Calculated properties

| formula | symmetry | method | lowest direct exciton binding energy [eV] | lowest optically allowed excitonic transition energy [eV] | RI at 589 nm (incl. excitons) |
|---|---|---|---|---|---|
| TeP2O6F2 | P-3 | HSE06+BSE | 0.802 | 4.338 | 1.867 |